## cubic Ge in Fd-3m, undissociated screw dislocation, Burgers vector 1/2⟨110⟩, line along ⟨110⟩, core structure: shuffle set, in the middle of a six-membered ring, dipole array with cores 19 Å apart
r²SCAN results
remark: not checked against measurements
pre-logarithmic factor of the dislocation elastic energy: 0.419 eV/Å
excess volume per unit length, ΔV/L: 2.0 Å³/Å

## cubic GaAs in F-43m, undissociated screw dislocation, Burgers vector 1/2⟨110⟩, line along ⟨110⟩, core structure: glide set, reconstructed with a double period, dipole array with cores 20 Å apart
r²SCAN results
remark: not checked against measurements
pre-logarithmic factor of the dislocation elastic energy: 0.358 eV/Å
excess volume per unit length, ΔV/L: 2.9 Å³/Å